DFT results

Q: What does WC give for YSc2InN4 (#10)?
A: The enthalpy of formation is -1.7 eV/atom.

Q: What does PBEsol+DMFT give for TlMnAsI6 (#149)?
A: The largest lasting magnetic moment of any d shell in the paramagnetic regime is 4.841 Bohr magnetons and the maximum short-time (τ = 0) d-shell moment is 4.857 Bohr magnetons.

Q: What does DFT (r2SCAN) give for BaNiGe (Cmce)?
A: The calculated electronic band gap is 0.0 eV.

Task: estimate the SevenNet-l3i5 (machine-learned potential) result for SrCaNiSi3 (#189).
Answer: enthalpy of formation -0.5 eV/atom